{"formula": "RbBr2Cl", "sg": "R3m, no. 160", "xc": "r2SCAN+rVV10", "electrons per atom (filled shells, Rb 4p)": 6.0, "band centre from the valence band top (filled shells, Rb 4p) [eV]": -9.39, "electrons per atom (filled shells, Br 4p)": 5.2, "band centre from the valence band top (filled shells, Br 4p) [eV]": -1.81, "electrons per atom (filled shells, Cl 3p)": 5.5, "band centre from the valence band top (filled shells, Cl 3p) [eV]": -1.65}
{"formula": "AlIr2TiSr", "sg": "I-4m2, no. 119", "xc": "r²SCAN", "mean Bader basin volume (Sr) [Å³]": 17.3, "mean Bader basin volume (Ti) [Å³]": 10.9, "mean Bader basin volume (Ir) [Å³]": 30.9, "mean Bader basin volume (Al) [Å³]": 7.2}
{"formula": "SrGeOsO6", "sg": "C2, no. 5", "xc": "r²SCAN", "hole mass (along b) [m_e]": 9.5, "hole mass (at 4° from c) [m_e]": 9.6}
{"formula": "C16H13BrO2", "sg": "P2_1, no. 4", "xc": "r2SCAN+rVV10", "volume [Å³ per atom]": 9.9}
{"formula": "Hf5TaFe6", "sg": "Cmmm", "xc": "r²SCAN", "sizes of spin moments (with spin-orbit coupling, Fe) [μB]": 1.18}
{"formula": "Ba2CuZnMn2F14", "sg": "C2/c", "xc": "r2SCAN+U", "other spins edge below the valence band top [eV]": 1.36, "other spins edge above the conduction band bottom [eV]": 2.01}
{"formula": "LiAg2InCl6", "sg": "R3", "xc": "r²SCAN", "volume [Å³ per atom]": 22.7}
{"formula": "In2ZnPd2", "sg": "P-3m1, no. 164", "xc": "r²SCAN", "reflectance (450 nm) [%]": 54, "reflectance (550 nm) [%]": 50, "reflectance (633 nm) [%]": 47, "reflectance (650 nm) [%]": 46}
{"formula": "OsSr2Na3O6", "sg": "C2/m, no. 12", "xc": "r²SCAN", "distance to the next valence band of its spin [eV]": 0.03}
{"formula": "InLa2SrN", "sg": "P4/mmm, no. 123", "xc": "r2SCAN+rVV10", "resistivity times mean free path along worst axis [×10⁻¹⁶ Ω m²]": 38.8}
{"formula": "BiY5", "sg": "Cmmm, no. 65", "xc": "r²SCAN", "calculated band gap with spin-orbit coupling [eV]": 0.00}
{"formula": "LaCeOs2P2O2", "sg": "P4mm", "xc": "r²SCAN", "nearest neighbours (Ce–O) [Å]": 2.33, "nearest neighbours (Os–P) [Å]": 2.33, "nearest neighbours (La–O) [Å]": 2.39}
{"formula": "Ti2CrCo", "sg": "Fm-3m", "xc": "r²SCAN", "electrons per atom (filled shells, Ti 3d)": 2.9, "band centre from the Fermi level (filled shells, Ti 3d) [eV]": -1.92, "electrons per atom (filled shells, Cr 3d)": 5.2, "band centre from the Fermi level (filled shells, Cr 3d) [eV]": -2.06, "electrons per atom (filled shells, Co 3d)": 7.8, "band centre from the Fermi level (filled shells, Co 3d) [eV]": -2.49}
{"formula": "Ga3KBr8", "sg": "C2/m, no. 12", "xc": "r2SCAN+rVV10", "mean electron effective mass [electron masses]": 1.40}
{"formula": "Ru5WTa2B2", "sg": "P4/mbm, no. 127", "case": "ruthenium-99 Mössbauer spectra", "xc": "r²SCAN", "mean isomer shift against Ru metal [mm/s]": -0.10}
{"formula": "Mn2FeInN", "sg": "P4/mmm", "xc": "r²SCAN", "nearest neighbours (Fe–N) [Å]": 1.98, "nearest neighbours (Mn–N) [Å]": 2.02, "nearest neighbours (Mn–In) [Å]": 2.84}
{"formula": "MnAcBaN4", "sg": "P2_1/m, no. 11", "xc": "r²SCAN", "formation energy [eV per atom]": -0.89}
{"formula": "SnBa2S3F2", "sg": "Pnma, no. 62", "observed": "SnBa2S3F2 (orthorhombic): band gap = 3.21 eV (powder)", "xc": "HSE", "calculated band gap [eV]": 3.46}
{"formula": "La2ZnBi4", "sg": "P-4m2", "xc": "r2SCAN+rVV10", "shear modulus [GPa]": 31.4, "Young's modulus [GPa]": 79.6, "Poisson ratio": 0.27, "density [g/cm³]": 9.20, "hydrostatic bulk modulus [GPa]": 54.9, "universal anisotropy index": 0.55}
{"formula": "ZnPt9Ta2", "sg": "P4/mmm, no. 123", "xc": "r²SCAN", "nearest neighbours (Ta–Pt) [Å]": 2.70, "nearest neighbours (Pt–Pt) [Å]": 2.78, "nearest neighbours (Pt–Zn) [Å]": 2.80}
{"formula": "GeI3Br4", "sg": "Amm2", "xc": "r2SCAN+rVV10", "unscreened plasma energy of free electrons [eV]": 2.53, "least unscreened plasma energy over polarisations [eV]": 0.04, "lowest plasmon [eV]": 2.07, "interband onset [eV]": 2.71, "width of clear window above plasmon [eV]": 0.64, "sunlight absorbed by an opaque piece [%]": 67}
{"formula": "C15H13KN2OS2", "sg": "P-1", "xc": "r2SCAN+rVV10", "nearest neighbours (C–H) [Å]": 1.08, "nearest neighbours (C–N) [Å]": 1.32, "nearest neighbours (C–O) [Å]": 1.35, "nearest neighbours (C–C) [Å]": 1.36, "nearest neighbours (C–S) [Å]": 1.69, "nearest neighbours (K–O) [Å]": 2.82}
{"formula": "C7H6FNS", "sg": "P-1, no. 2", "xc": "HSE", "calculated band gap [eV]": 2.89}
{"formula": "Fe2TiSn", "sg": "P4/mmm", "xc": "r²SCAN", "mean Bader charge (Fe) [e]": -0.27, "mean Bader charge (Ti) [e]": 1.22, "mean Bader charge (Sn) [e]": -0.68}